When tetragonal Mo1 Ru1 V1(100) surface in P4/nmm, #129 (slab thickness = 7.5 Å) is calculated with r²SCAN, the average distance from each atom to its closest neighbor is 2.451 Å, the slab thickness between the outermost nuclei is 5.928 Å and the shortest interatomic contact is 2.276 Å.
When rhombohedral Ag1 Pt2 Sc4 in R-3m, #166 is calculated with PBEsol (remark: without LO-TO splitting), the maximum zone-center phonon frequency (no LO-TO splitting) is 251 1/cm.
We ran PBEsol on tetragonal Co1 Fe1 Sn4 in I422, #97 and found that its magnetic moment per atom is 0.15 μB per atom.
We ran PET-OMat-S (machine-learned potential) on monoclinic Ba3 Bi4 Sc2 in C2/m, #12 and found that its cell volume per atom is 40.3 A^3/atom.
When hexagonal Br1 Cs1 F2 in P63/mmc, #194 is calculated with DD-PBE0, the theoretical E_gap is 7.84 eV.
We ran HLE17 on substitutional Zn on the Al site (site 1 of 4) in tetragonal Al7 P1 Sb6 in I-4m2, #119 (1 out of 14) (remark: doubtful) and found that its M_tot per cell is 0.339 μB and its max. atomic spin moment ms is 0.045 μB.
We ran r²SCAN on substitutional Zr on the Ta site (site 3 of 3) in tetragonal Ta5 W3 in P4/mmm, #123 (1 out of 20) and found that its density of states N(E) averaged over approximately EF ± 0.4 eV is 0.919 states/eV per atom.
When tetragonal Co4 Sn6 Y1 in I-42m, #121 is calculated with r²SCAN, the bulk modulus B0 is 112 GPa.
We ran HSE06 on Al substituting for Zn (site 3 of 3) in Ca2Zn4Ga3Si in P-4m2 (1 in 12) and found that its density of states N(E) averaged over approximately EF ± 0.4 eV is 0.269 states/eV per atom.
When tetragonal Al5 Pt1 Rh4 in P4/mmm, #123 is calculated with PET-OMat-S (machine-learned potential), the cell volume per atom is 13.8 A^3/atom.
When substitutional Ta on the Hf site in orthorhombic Bi1 Cu1 Hf1 S4 in Imma, #74 (1 out of 4) is calculated with AM05 (remark: doubtful: it includes the strain energy of another functional's geometry), the substitution energy is 2.00 eV.
When monoclinic Ag8 In3 in C2/m, #12 is calculated with PET-OMAD-S (machine-learned potential) (remark: without LO-TO splitting), the maximum zone-center phonon frequency (no LO-TO splitting) is 153 1/cm.
When neutral interstitial Mg in monoclinic Cd5 Mg1 S2 Te4 in Cm, #8 (simulation box of 24 atoms) is calculated with HSE06, the largest host-atom relaxation distance is 1.545 Å.
When a neutral La interstitial in LaNiO6At in P312 (27-atom cell) is calculated with PBEsol+SOC, the M_tot per cell is 2.998 μB, the max. atomic spin moment ms is 0.706 μB and the largest absolute orbital contribution to an atom's magnetic moment is 0.074 μB.
When orthorhombic Co7 Fe1 Nb8 Si8 in Fmm2, #42 (near configuration) is calculated with r²SCAN, the pair interaction energy (negative = attractive) is 0.103 eV.
We ran BEEF-vdW on As substituting for Ge (next to 4 Ir and 2 Pt) in Ir3PtGe4 in Pm (1 in 16) (remark: doubtful: it includes the strain energy of another functional's geometry) and found that its substitution energy is 0.15 eV.
When orthorhombic Bi1 Cs3 Se8 Y3 Zn3 in Cmcm, #63 (dopants on mutually distant sites) is calculated with HSE06, the theoretical energy of the lowest unoccupied state relative to the highest occupied state is 0.000 eV.
When tetragonal Ge3 Nb1 Ti4(101) surface in I4/mcm, #140 (slab thickness = 11.3 Å) is calculated with HSE06, the workfunction is 3.79 eV.
When a neutral Pt vacancy (site 4 of 4) in Mg2Pt9Ga in P4/mmm (24-atom cell) is calculated with r²SCAN, the avg. 1NN radial relaxation around the defect (+ outward, − inward) is -0.046 Å and the largest host-atom relaxation distance is 0.118 Å.
When substitutional Pb on the Ir site in a sheet of F1 Ir1 S1 (1 out of 12) is calculated with r²SCAN, the lattice constant a is 3.369 Å, the thickness excluding van der Waals radii is 2.532 Å, the average bond length at the dopant site (6 nearest neighbors) is 2.699 Å and the relative variation of the area per atom is 1.081 %.
When trigonal Ba1 Ir1 O6 Pt1 in P312, #149 is calculated with LDA, the density of states N(E) averaged over approximately EF ± 0.4 eV is 0.590 states/eV per atom, the degree of spin polarisation around EF is -3.59 % and the max. atomic spin moment ms is 0.970 μB.
When orthorhombic Ru2 Ta3 W1 in Imma, #74 is calculated with PBEsol, the density of states N(E) averaged over approximately EF ± 0.4 eV is 0.725 states/eV per atom, the Hill shear modulus is 107.2 GPa, the polycrystalline Young's modulus (Hill) is 284.4 GPa, the Poisson's ratio νH in the Hill approximation is 0.326, the longitudinal sound speed in the polycrystalline material is 5.054 km s⁻¹ and the aggregate shear-wave velocity VS is 2.566 km s⁻¹.
We ran PBEsol on substitutional Zn on the In site (site 1 of 4) in triclinic Al1 As3 In2 in P1, #1 (1 out of 12) and found that its substitution energy is 0.48 eV.
We ran HSE06 on hexagonal Al1 Cu1 Lu1(10-10) surface in P-62m, #189 (slab thickness = 18.1 Å) (remark: doubtful) and found that its density of states N(E) averaged over approximately EF ± 0.2 eV is 0.423 states/eV per atom.
We ran vdW-DF2 on trigonal Cs1 I1 O6 Ti1(11-20) surface in P312, #149 (slab thickness = 10.4 Å) and found that its ionization potential is 7.79 eV.
We ran PBEsol on a (010) film of Cd2HgTe3 (about 14 Å thick ({110} on the underlying cubic axes), with S for the outermost Te) and found that its average distance from each atom to its closest neighbor is 2.662 Å, its thickness excluding van der Waals radii is 11.07 Å and its shortest interatomic distance between a substituted site and the remainder of the film is 2.526 Å.
When substitutional P on the O site (site 1 of 2) in monoclinic F2 O4 Pb2 Se1 in C2/c, #15 (1 out of 16) is calculated with HISS, the theoretical widest band gap in the vicinity of the Fermi level is 2.434 eV, the theoretical energy of the lowest unoccupied state relative to the highest occupied state is 2.434 eV, the M_tot per cell is 1 μB and the max. atomic spin moment ms is 0.466 μB.
We ran MACE-MPA-0 (machine-learned potential) on orthorhombic Co3 Fe2 Mn3 in Pmm2, #25 and found that its bulk modulus B0 is 152 GPa.
We ran optB88-vdW on substitutional Ge on the Si site (4-fold site) in tetragonal Mg1 Pd4 Si3 Sr2 in P-4m2, #115 (1 out of 12) (remark: doubtful: it includes the strain energy of another functional's geometry) and found that its substitution energy is -0.17 eV.
We ran SG4 on the neutral Ga vacancy (next to 1 Au, 6 Ga and 7 Ru) in orthorhombic Au1 Ga6 Ru5 in Immm, #71 (simulation box of 24 atoms) and found that its density of states N(E) averaged over approximately EF ± 0.4 eV is 0.807 states/eV per atom.
When tetragonal ordered Mg0.2Cd0.4Zn0.4O in I-4m2, #119 is calculated with PBEsol, the theoretical widest band gap in the vicinity of the Fermi level is 0.371 eV and the theoretical energy of the lowest unoccupied state relative to the highest occupied state is 0.371 eV.
We ran PBEsol on MgSc3Ni2 in P4/mmm and found that its density of states N(E) averaged over approximately EF ± 0.4 eV is 0.798 states/eV per atom.